| compound | symmetry | theory | average volume per atom [Å³/atom] |
|---|---|---|---|
| trigonal ordered Sn$_{0.25}$Ge$_{0.625}$Si$_{0.125}$ | #156 | PBE | 27 |